Computed values

RPBE//rev-vdW-DF2 gives the reaction Rh(chd)* → Rh* + chd* on Rh(100) (chd: 1,3-cyclohexadiene) (remark: this method puts whole depositions too far uphill) a reaction energy (each species adsorbed separately) of 0.01 eV.
HSE06 on r2SCAN geometries predicts that the O atom (of those within 4 Å) whose 1s level changes most at an O vacancy holding one H (charge -1; with two electrons trapped on metals) in amorphous In-Ga-O with In:Ga = 2:1 (remark: such values missed their lab check; a learned potential made the glass; most sites may ionize in a larger cell; some sites aren't minima in HSE06; some sites include a lasting rearrangement of the glass; most sites are probably less stable than at charge +1) has a size of the quadrupole coupling C_Q of ¹⁷O (mean over 23 sites) of 4.12 MHz, a size of the quadrupole coupling C_Q of ¹⁷O (lowest of 23 sites) of 1.78 MHz, a size of the quadrupole coupling C_Q of ¹⁷O (highest of 23 sites) of 5.65 MHz, a scatter (1σ) of the size of the quadrupole coupling C_Q of ¹⁷O (over 23 sites) of 1.31 MHz, a size of the quadrupole coupling C_Q of ¹⁷O (mean over the 7 sites where it's bonded to 2 In and 1 Ga) of 4.70 MHz and a size of the quadrupole coupling C_Q of ¹⁷O (mean over the 3 sites where it's bonded to 2 In and 2 Ga) of 3.88 MHz.
r2SCAN on r2SCAN+rVV10 geometries gives the reaction Si-H + HBr → Si-Br + H2 of one molecule with one Si-H bond in hydrogenated amorphous SiC with 42 atomic percent hydrogen (simulated as Si<sub>40</sub>C<sub>44</sub>H<sub>60</sub>) (typical bond, 1.48 Å, Si bonded to 1 H, 1 C, 2 Si, leaving H bonded to 1 Si) (remark: barely checked against measurements; the glass is a bond-switching model; other bonds change too; probably about 0.2 eV too low, to judge by coupled cluster on molecules; the highest of 2 saddles; the molecule is no longer intact at the start; a higher saddle may lie on the way) an activation barrier (from the molecule's lowest state beside the bond) of 1.98 eV.
HSE06 hybrid DFT gives a Mg<sub>Al</sub>-Y<sub>Al</sub> pair in α-aluminum oxide (charge +2, spin 3/2, about C1 symmetry, nucleus: Y with 8 O at 2.07 to 3.00 Å, part of the defect, 3.05 Å from the atom with the most spin) (remark: the isotropic part lacks core polarization) a principal ⁸⁹Y hyperfine value (smallest in size) of -5.17 MHz, a principal ⁸⁹Y hyperfine value (middle in size) of -6.32 MHz and a principal ⁸⁹Y hyperfine value (largest in size) of -9.70 MHz.